amorphous InGaZnO4 of low density (4.75 g/cm³), O atom (bonded to 1 Ga and 3 Zn at 1.85 to 2.18 Å), defect-free, quenched sample 3 by HSE06 on r2SCAN geometries (remark: such values missed their lab check; a learned potential made the glass) => ¹⁷O QCC (C_Q) -3.28 MHz
amorphous In-Ga-Zn oxide (In:Ga:Zn = 2:2:1), O atom (bonded to 2 In and 1 Ga at 1.91 to 2.10 Å), defect-free, quenched sample 7 by LAK on r2SCAN geometries (remark: such values missed their lab check; a learned potential made the glass) => ¹⁷O QCC (C_Q) 4.66 MHz
In-Ga-Zn oxide (amorphous, 5:1:3 metal atomic ratio), O atom (bonded to 3 In and 1 Zn at 2.05 to 2.48 Å), sample 4, generated by quenching, no defect introduced by LAK on r2SCAN geometries (remark: such values missed their lab check; a learned potential made the glass) => ¹⁷O QCC (C_Q) 2.22 MHz
In-Ga-Zn oxide (amorphous, 4:1:1 metal atomic ratio), O atom (bonded to 2 In and 1 Ga; 3.00 Å from the defect) at an O vacancy holding one H (charge +1; as H on metal; the missing O was bonded to 2 In and 1 Ga; nearest metals In at 2.0 Å, In at 2.2 Å, Ga at 2.9 Å, In at 3.3 Å and In at 3.9 Å) by LAK on r2SCAN geometries (remark: such values missed their lab check; a learned potential made the glass; includes a lasting rearrangement of the glass) => ¹⁷O QCC (C_Q) 4.43 MHz
In-Ga-Zn oxide (amorphous, 2:1:3 metal atomic ratio), O atom (bonded to 2 In and 2 Zn; 3.38 Å from the defect) at an O vacancy (charge 0; the missing O was bonded to 2 In and 2 Zn; nearest metals Zn at 1.6 Å, In at 1.7 Å, In at 2.4 Å, Zn at 2.4 Å and Zn at 3.7 Å) by LAK on r2SCAN geometries (remark: such values missed their lab check; a learned potential made the glass) => ¹⁷O QCC (C_Q) -0.98 MHz
In-Ga-Zn oxide (amorphous, 2:1:1 metal atomic ratio), O atom (bonded to 1 In, 2 Ga and 1 Zn; 3.95 Å from the defect) at interstitial H (charge -1; as H on metal; nearest metals Ga at 1.6 Å, In at 2.1 Å, Ga at 2.9 Å, Ga at 3.3 Å and Ga at 3.7 Å) by HSE06 on r2SCAN geometries (remark: such values missed their lab check; a learned potential made the glass; usually not the lowest form at this charge; includes a lasting rearrangement of the glass) => ¹⁷O QCC (C_Q) 3.07 MHz
amorphous In-Ga-Zn oxide (In:Ga:Zn = 1:3:2), O atom (bonded to 1 In and 2 Zn; 4.00 Å from the defect) at interstitial H (charge +1; as a hydroxyl; nearest metals Ga at 2.5 Å, In at 2.6 Å, Zn at 2.7 Å, Ga at 2.9 Å and Ga at 3.3 Å) by r²SCAN (remark: such values missed their lab check; a learned potential made the glass) => ¹⁷O QCC (C_Q) 4.46 MHz, EFG tensor asymmetry 0.27